DFT results

restructured form of amorphous SiO2 with F, one impact of a neutral 25 eV Kr atom, incident along the surface normal, aim point 0.1 Å from the topmost Si, trajectory 0.89 Å from F (0.8 Å above the top) and 0.10 Å from Si (0.4 Å below the top), T = 0 K, depth measured down from the topmost host atom (negative above) by r2SCAN molecular dynamics (remark: one trajectory, not a mean; a learned potential made the glass) -> projectile depth position (t = 57.6 fs) -0.88 angstrom, projectile depth position (t = 97.9 fs) -0.75 angstrom, projectile depth position (t = 139.5 fs) -0.92 angstrom, projectile depth position (t = 179.7 fs) -1.23 angstrom, projectile depth position (t = 263.7 fs) -1.98 angstrom, projectile depth position (t = 305.7 fs) -2.37 angstrom
clean monoclinic HfO2(-111) surface, one impact of a neutral 50 eV Ar atom, polar angle 75° from the surface normal, flight line 1.67 Å from Hf 0.9 Å down from the top and 1.94 Å from O 0.4 Å down from the top, slab temperature 0 K, depth = distance below the highest host atom, negative if above by r2SCAN molecular dynamics (remark: one trajectory, not a mean) -> projectile depth position (t = 133.2 fs) -3.11 angstrom
surface obtained by adding 10.2 Cl atoms per nm² to pristine Si(100) with tilted dimers in p(2×2) order, one impact of a neutral 35 eV Ar atom, normally incident, offset 0.1 Å from the centre of the widest interatomic gap at the top, straight-line path 0.29 Å from the Cl 1.1 Å below the top and 0.60 Å from the Si 3.0 Å below the top, T_s = 0 K, depth positive into the host from its highest atom, negative above by r2SCAN molecular dynamics (remark: one trajectory, not a mean) -> projectile depth position (t = 45.7 fs) 0.17 angstrom, projectile depth position (t = 68.7 fs) 0.16 angstrom, projectile depth position (t = 104.6 fs) -0.11 angstrom, projectile depth position (t = 142.7 fs) -0.54 angstrom, projectile depth position (t = 220.7 fs) -1.54 angstrom, projectile depth position (t = 259.5 fs) -2.06 angstrom
rearranged form of amorphous Si3N4 with NH2 and NH, one impact of a neutral 35 eV Ar atom, incident along the normal, on a line that passes 1.12 Å from N 4.2 Å below the top and 0.41 Å from Si 5.2 Å below the top, slab at 0 K, depths below the host's highest atom, negative above it by r2SCAN molecular dynamics (remark: one trajectory, not a mean; a learned potential made the glass) -> projectile depth position (t = 256.9 fs) -0.86 angstrom
pristine Cu(111), one impact of a neutral 50 eV Ar atom, impact at 55° to the surface normal on a slab at 0 K, incoming line at perpendicular distances of 1.03 and 1.82 Å from two uppermost Cu atoms, depth positive below the highest host atom and negative above by r2SCAN molecular dynamics (remark: one trajectory, not a mean) -> projectile depth position (t = 100.5 fs) -4.32 angstrom
1L-MoS2, one impact of a neutral 25 eV Cl atom, normal impact, aim point at in-plane distances of 1.44 and 1.89 Å from two outermost-layer S atoms, sample at 0 K, depths referenced to the topmost host atom, negative outward by r2SCAN molecular dynamics (remark: one trajectory, not a mean) -> projectile depth position (t = 0.8 fs) -3.41 angstrom, projectile depth position (t = 6.1 fs) -2.78 angstrom, projectile depth position (t = 11.5 fs) -2.15 angstrom, projectile depth position (t = 16.9 fs) -1.52 angstrom, projectile depth position (t = 22.6 fs) -0.90 angstrom, projectile depth position (t = 25.5 fs) -0.63 angstrom
adsorbate-free TiN(100), one impact of a neutral 50 eV Ar atom, θ = 0°, impact point 0.1 Å from the topmost atom, N, trajectory 0.10 Å from top-level N and 0.10 Å from Ti lying 2.2 Å beneath the top, T = 0 K, depth measured downward from the host's top atom, negative above it by r2SCAN molecular dynamics (remark: one trajectory, not a mean) -> projectile depth position (t = 0.8 fs) -3.57 angstrom, projectile depth position (t = 5 fs) -2.92 angstrom, projectile depth position (t = 9.2 fs) -2.27 angstrom, projectile depth position (t = 13.5 fs) -1.62 angstrom, projectile depth position (t = 18.4 fs) -0.99 angstrom, projectile depth position (t = 20.7 fs) -0.74 angstrom
bare amorphous InGaZnO4, one impact of a neutral 15 eV Ar atom, perpendicular impact on a slab at 0 K, lateral offsets of 0.86 Å from O lying 2.0 Å below the uppermost host atom and 1.02 Å from Zn lying 2.0 Å below it, depth negative above that atom by r2SCAN molecular dynamics (remark: one trajectory, not a mean; a learned potential made the glass) -> projectile depth position (t = 1.3 fs) -1.74 angstrom, projectile depth position (t = 8.9 fs) -1.09 angstrom, projectile depth position (t = 16.6 fs) -0.44 angstrom, projectile depth position (t = 24.4 fs) 0.21 angstrom, projectile depth position (t = 34.2 fs) 0.79 angstrom, projectile depth position (t = 38.6 fs) 0.88 angstrom
4H-SiC(0001) with one H on each top Si atom, one impact of a neutral 25 eV Ar atom, 0° incidence (along the normal), aimed 0.1 Å from the top Si atom, passing an H 1.5 Å above the top at 0.10 Å and an Si at the top at 0.10 Å, slab temperature 0 K, depths from the uppermost host atom, positive into the slab by r2SCAN molecular dynamics (remark: one trajectory, not a mean) -> projectile depth position (t = 35.6 fs) -1.31 angstrom, projectile depth position (t = 49.9 fs) -0.70 angstrom, projectile depth position (t = 103.9 fs) -1.69 angstrom, projectile depth position (t = 133.9 fs) -2.93 angstrom, projectile depth position (t = 148.4 fs) -3.54 angstrom, projectile depth position (t = 177 fs) -4.76 angstrom
tungsten (110) after deposition of 14.2 F per nm² onto the bare surface, one impact of a neutral 15 eV Ar atom, incident along the normal, aimed at a point 0.1 Å from the middle of the widest gap between the top atoms, on a line that passes 1.92 Å from F 1.6 Å above the top and 1.74 Å from F 1.2 Å above the top, slab at 0 K, depths below the host's highest atom, negative above it by r2SCAN molecular dynamics (remark: one trajectory, not a mean) -> projectile depth position (t = 1.3 fs) -4.22 angstrom, projectile depth position (t = 8.9 fs) -3.57 angstrom, projectile depth position (t = 16.6 fs) -2.93 angstrom, projectile depth position (t = 24.4 fs) -2.32 angstrom, projectile depth position (t = 35 fs) -1.65 angstrom, projectile depth position (t = 41.5 fs) -1.42 angstrom
clean (100) surface of germanium with buckled dimers in a p(2×2) arrangement, one impact of a neutral 25 eV Ar atom, at normal incidence, aiming point 0.1 Å from the highest Ge atom, line of incidence 0.10 Å from surface Ge and 1.87 Å from Ge at a depth of 1.6 Å, substrate at 0 K, when the force on the projectile peaks by r2SCAN molecular dynamics (remark: the slab is thin for this impact; one trajectory, not a mean) -> depth z of the projectile (z = 0 at the topmost host atom, z > 0 below) -1.34 angstrom
1L-WS2, one impact of a neutral 25 eV Ar atom, incidence angle 0°, b = 0.49 Å from the topmost S and b = 1.42 Å from W 1.6 Å below the top, T_slab = 0 K, depth below the uppermost host atom, negative above by r2SCAN molecular dynamics (remark: one trajectory, not a mean) -> projectile depth position (t = 1.2 fs) -3.67 angstrom, projectile depth position (t = 7.1 fs) -3.02 angstrom, projectile depth position (t = 13.1 fs) -2.37 angstrom, projectile depth position (t = 19.4 fs) -1.73 angstrom, projectile depth position (t = 25.6 fs) -1.24 angstrom, projectile depth position (t = 29.6 fs) -1.03 angstrom
restructured form of amorphous Al2O3 with F, one impact of a neutral 50 eV Ar atom, impinging along the normal, 0.1 Å off the middle of the widest gap between top atoms, lateral distances 0.39 Å to Al sitting 1.4 Å below the top and 1.55 Å to O sitting 0.9 Å below the top, 0 K slab, when the force on the projectile peaks by r2SCAN molecular dynamics (remark: the slab is thin for this impact; one trajectory, not a mean; a learned potential made the glass) -> depth z of the projectile (z = 0 at the topmost host atom, z > 0 below) 0.23 angstrom